Cu$_{3}$PtNiCo (P3m1), 1 + 1 superlattice by PBEsol => computed electronic band gap 0.00 eV
Cr$_{2}$S$_{2}$Se, 2D form by HSE06 => computed electronic band gap 0.00 eV
GaInSeTe, 2D form, two layers, turned 180°, Te over a hollow by PBE => computed electronic band gap 0.97 eV
MoTe$_{2}$, 2D form, two layers, turned 180°, Te over a hollow by HSE06@PBE => computed electronic band gap 1.49 eV
AlLu$_{2}$LaO$_{6}$ (R3) by PBEsol => computed electronic band gap 3.85 eV
GaAlBi2 (P3m1) by revPBE+D3(BJ) => computed electronic band gap 0.00 eV
ordered Mg$_{0.5}$Cd$_{0.5}$Te (P$\bar{4}$m2) by BLYP => computed electronic band gap 1.53 eV
PtS2, sheet, two layers, parallel, S over S by HSE06@PBE => computed electronic band gap 2.13 eV
YLaO$_{3}$ (P$\bar{3}$m1), 2 + 2 superlattice by GW (G₀W₀@PBE) => computed electronic band gap 5.80 eV
ScHfN$_{2}$ (P4/nmm), 2 + 2 superlattice by PBE => computed electronic band gap 0.00 eV
InSbTe$_{3}$, 2D form, two layers, turned 180°, Te over a deeper Te by PBE+D3 (remark: doubtful: so small a gap may close between the k-points) => computed electronic band gap 0.02 eV
SnCsClIBr (P4/mmm), 2 + 2 superlattice by MS2 => computed electronic band gap 0.25 eV